tetragonal WGeSi in I4mm, Hf-for-W substitution, 1 in 9
functional: PBEsol
a-axis length: 3.272 Å
c: 8.079 Å
average distance from the dopant site to its 10 nearest neighbors: 2.710 Å
atomic volume change ΔΩ/Ω$_{0}$: 1.735 %

trigonal InScYN$_{3}$ in P3m1, Sr-for-Y substitution, 1 in 4
functional: PBE
a-axis length: 3.371 Å
c: 8.126 Å
average distance from the dopant site to its 6 nearest neighbors: 2.510 Å
atomic volume change ΔΩ/Ω$_{0}$: 1.869 %

monoclinic Ir$_{3}$RuO$_{8}$ in C2/m, N-for-O substitution (site 3 of 3), 6.25% N
functional: r2SCAN
a-axis length: 9.014 Å
cell length b: 6.316 Å
c: 4.500 Å
average distance from the dopant site to its 3 nearest neighbors: 1.935 Å
atomic volume change ΔΩ/Ω$_{0}$: -0.006 %

monoclinic PtSeTe in Cm
functional: PBEsol
a-axis length: 12.07 Å
cell length b: 3.910 Å
c: 8.469 Å
mass per unit volume: 10.03 g/cm³
mean distance to the closest neighbouring atom: 2.585 Å
lattice angle β of the conventional cell: 93.04 °

TaZrHfSe$_{6}$, I-for-Se substitution (next to 2 Ta and 1 Zr) in a sheet, 1 in 18
functional: PBEsol
a-axis length: 3.628 Å
cell length b: 18.95 Å
thickness between the outermost atoms: 3.497 Å
average distance from the dopant site to its 3 nearest neighbors: 2.976 Å
relative change in area per atom: 1.016 %

monoclinic In$_{2}$Sc$_{2}$YN$_{5}$ in C2/m
functional: PBE
a-axis length: 10.82 Å
cell length b: 3.324 Å
c: 8.117 Å
mass per unit volume: 6.213 g/cm³
mean distance to the closest neighbouring atom: 2.288 Å
lattice angle β of the conventional cell: 118.9 °

InAs, thin film exposing the (110) face, about 9 Å thick
functional: PBEsol
a-axis length: 4.307 Å
cell length b: 6.092 Å
mean distance to the closest neighbouring atom: 2.620 Å
thickness between the outermost atoms: 7.025 Å

PbSi3C3Sn, sheet
functional: PBE
a-axis length: 3.151 Å
thickness between the outermost atoms: 10.70 Å

monoclinic InSc$_{2}$Y$_{2}$N$_{5}$ in C2/m
functional: LDA
a-axis length: 10.73 Å
cell length b: 3.278 Å
c: 8.041 Å
mass per unit volume: 6.061 g/cm³
mean distance to the closest neighbouring atom: 2.264 Å
lattice angle β of the conventional cell: 118.7 °

rhombohedral Al$_{3}$Ga$_{4}$PAs$_{6}$ in R3m, Ge-for-Ga substitution (site 1 of 4), 25% Ge
functional: PBEsol
a-axis length: 4.047 Å
c: 67.22 Å
average distance from the dopant site to its 4 nearest neighbors: 2.413 Å
atomic volume change ΔΩ/Ω$_{0}$: 1.194 %

Ge3Si in P3m1, In substituting for Si, 1 in 9
functional: PBE
a-axis length: 4.026 Å
c: 6.635 Å
average distance from the dopant site to its 4 nearest neighbors: 2.595 Å
atomic volume change ΔΩ/Ω$_{0}$: 1.357 %

rhombohedral Pt$_{3}$PO$_{4}$F$_{3}$ in R3, N-for-O substitution (4-fold site), 25% N
functional: PBE
a-axis length: 11.39 Å
c: 4.745 Å
average nearest-neighbor distance at the doped site: 1.794 Å
atomic volume change ΔΩ/Ω$_{0}$: -1.879 %

monoclinic SnNbS$_{2}$Se$_{2}$ in Cm
functional: PBE+D3(BJ)
a-axis length: 13.16 Å
cell length b: 3.582 Å
c: 6.578 Å
mass per unit volume: 5.354 g/cm³
mean distance to the closest neighbouring atom: 2.531 Å
lattice angle β of the conventional cell: 119.9 °

cubic ZnNiTa$_{6}$ in Pm$\bar{3}$, Cd-for-Zn substitution, 1 in 4
functional: PBEsol
a-axis length: 5.094 Å
average distance from the dopant site to its 12 nearest neighbors: 2.916 Å
atomic volume change ΔΩ/Ω$_{0}$: 0.972 %

orthorhombic ZrHf$_{3}$O$_{8}$ in Amm2
functional: r2SCAN
a-axis length: 3.572 Å
cell length b: 7.141 Å
c: 10.37 Å

rhombohedral GaInPAs in R3m, O-for-P substitution (next to 1 Ga and 3 In), 1 in 8
functional: PBE
a-axis length: 4.107 Å
c: 40.35 Å
average distance from the dopant site to its 4 nearest neighbors: 2.291 Å
atomic volume change ΔΩ/Ω$_{0}$: -2.255 %